DFT results

TM run on Ba3Ga2Al3 (space group P63/mmc, No. 194), Ga-site Li, 1 in 8 finished: DOS near EF (about ±0.4 eV) = 0.504 states/eV per atom
r2SCAN meta-GGA run on Y2Ni12P7 (space group P-6, No. 174), P-site Cl (3-fold site), 1 in 14 finished: DOS near EF (about ±0.4 eV) = 0.562 states/eV per atom
DFT (PBEsol) run on Ti7VSi8 (space group Pmmm, No. 47) finished: DOS near EF (about ±0.4 eV) = 0.644 states/eV per atom
HSE06 hybrid DFT run on V15Mn (space group Cmmm, No. 65) finished: DOS near EF (about ±0.4 eV) = 1.073 states/eV per atom
DFT (PBEsol) run on Cr23C6 (space group Fm-3m, No. 225), Cr-site Ca (12-fold site), 1 in 23 finished: DOS near EF (about ±0.4 eV) = 0.830 states/eV per atom
vdW-DF3-opt1 run on TiW7 (space group P-4m2, No. 115) finished: DOS near EF (about ±0.4 eV) = 0.668 states/eV per atom
r2SCAN meta-GGA run on VCuGa2 (space group P4/mmm), Ag substituting for Cu, 1 in 8 finished: DOS near EF (about ±0.4 eV) = 0.345 states/eV per atom
r2SCAN meta-GGA run on B1 NbC, Nb-site Ba, 1 in 16 finished: DOS near EF (about ±0.4 eV) = 0.347 states/eV per atom
DFT (PBEsol) run on Ca3YPt4 (space group I4/mmm) finished: DOS near EF (about ±0.4 eV) = 0.311 states/eV per atom
DFT-LDA run on V9W4 (space group R-3m) finished: DOS near EF (about ±0.4 eV) = 0.907 states/eV per atom
r2SCAN meta-GGA run on Sr3MnN3 (space group P63/m, No. 176), N-site B, 1 in 12 finished: DOS near EF (about ±0.4 eV) = 0.319 states/eV per atom, DOS spin polarization near EF = 73.68 %, total spin magnetic moment of the cell = 5.999 μB, maximum local spin moment = 1.557 μB
r2SCAN meta-GGA run on YAu2 (space group I4/mmm, No. 139), Au-site Cd, 1 in 18 finished: DOS near EF (about ±0.4 eV) = 0.352 states/eV per atom
vdW-DF-cx run on In3N2As (space group P3m1, No. 156), N-site C (site 1 of 2), 1 in 8 finished: DOS near EF (about ±0.4 eV) = 0.121 states/eV per atom
r2SCAN meta-GGA run on MoSn2 (space group I4/mcm, No. 140) finished: DOS near EF (about ±0.4 eV) = 0.442 states/eV per atom
HSE06 hybrid DFT run on Hf2CrSi2 (space group P4/mbm, No. 127), Cr-site Ti, 1 in 6 finished: DOS near EF (about ±0.4 eV) = 0.316 states/eV per atom
DFT (PBEsol) run on Li2MgIr (space group P-43m, No. 215), Mg-site Ca (next to 4 Ir, 4 Li and 6 Mg), 1 in 8 finished: DOS near EF (about ±0.4 eV) = 0.337 states/eV per atom
r2SCAN meta-GGA run on MnZnSnSe4 (space group Imma), Li substituting for Zn, 1 in 4 finished: DOS near EF (about ±0.4 eV) = 0.231 states/eV per atom, DOS spin polarization near EF = 65.55 %, total spin magnetic moment of the cell = 18.46 μB, maximum local spin moment = 4.378 μB
OFR2 run on In2AlN2As (space group P3m1, No. 156), neutral H at an interstitial site, 24-atom cell finished: DOS near EF (about ±0.4 eV) = 0.096 states/eV per atom
HSE06 hybrid DFT run on Zr5Te6 (space group P-3m1), Mo substituting for Zr (site 2 of 4), 1 in 15 finished: DOS near EF (about ±0.4 eV) = 0.444 states/eV per atom
r2SCAN+rVV10 run on SnMoSe3Te (space group P3m1, No. 156) finished: DOS near EF (about ±0.4 eV) = 0.182 states/eV per atom
vdW-DF-C09 run on Y2Ni4SnGe3 (space group P-4m2, No. 115), neutral Ge on the Ni site (site 2 of 3), 30-atom cell finished: DOS near EF (about ±0.4 eV) = 0.487 states/eV per atom
r2SCAN+rVV10 run on TiTaCo2Al4 (space group Pmm2, No. 25), neutral Ta vacancy defect, 32-atom cell finished: DOS near EF (about ±0.4 eV) = 0.481 states/eV per atom
r2SCAN meta-GGA run on TaMoSe4, neutral Ta on the Mo site in a sheet, 36-atom cell finished: DOS near EF (about ±0.4 eV) = 0.444 states/eV per atom
r2SCAN meta-GGA run on La4Ir4ZnPd3 (space group P2/m, No. 10) finished: DOS near EF (about ±0.4 eV) = 0.598 states/eV per atom, GH = 40.19 GPa, Young's modulus (Voigt–Reuss–Hill average) = 110.1 GPa, excess enthalpy over a mechanical mixture of Imma LaIrPd and Imma LaIrZn = -25.49 meV/atom, Voigt-Reuss-Hill Poisson ratio ν_VRH = 0.369, longitudinal wave velocity of the polycrystalline aggregate = 3.975 km/s
r2SCAN+rVV10 run on Mg7ScRh2Ag6 (space group I4mm) finished: DOS near EF (about ±0.4 eV) = 0.310 states/eV per atom, excess enthalpy over a mechanical mixture of P4/mmm Sc4RhAg3 and P4/mmm Mg4RhAg3 = -28.59 meV/atom
r2SCAN+D3(BJ) run on HfTi4Te10 (space group P-3m1) finished: DOS near EF (about ±0.4 eV) = 0.445 states/eV per atom
DFT (PBEsol) run on NiAu4Cu2 (space group I4/mmm, No. 139), Au-site Cd, 6.25% Cd finished: DOS near EF (about ±0.4 eV) = 0.465 states/eV per atom
DFT (PBEsol) run on PtNiAgAl3 (space group P3m1, No. 156), neutral Pt vacancy defect, 24-atom cell finished: DOS near EF (about ±0.4 eV) = 0.370 states/eV per atom
r2SCAN meta-GGA run on NbPdCu4 (space group F-43m, No. 216) finished: DOS near EF (about ±0.4 eV) = 0.512 states/eV per atom
DFT-LDA run on Y2AuCuSi2 (space group P-6m2, No. 187), neutral Au vacancy defect, 24-atom cell finished: DOS near EF (about ±0.4 eV) = 0.483 states/eV per atom
WC run on SnGe11 (space group Pm) finished: DOS near EF (about ±0.4 eV) = 0.056 states/eV per atom
WC run on Sr2NbO4 (space group I4/mmm) finished: DOS near EF (about ±0.4 eV) = 0.357 states/eV per atom